Calculated properties

the gas-phase protolysis Pt(MeCp)(CH3)3 + HCOOH → Pt(HCOO)(MeCp)(CH3)2 + CH4 / ωB97X-D3(BJ) / entropy of reaction at 298 K and 1 bar: -41.5 J/(mol K)
SiCl₄ on Ni/Si-terminated NiSi(111) with 1.9 Me-amd nm⁻² preadsorbed, 1.54 nm² cell, Me-amd: N,N'-dimethylacetamidinate / r²SCAN+rVV10//rev-vdW-DF2 (remark: the same calculation in rev-vdW-DF2 missed its lab check on clean surfaces; the search may have missed a lower arrangement of the layer; the clean surface's cell may differ in width) / E_ads − E_ads(clean surface), positive if weaker: -0.13 eV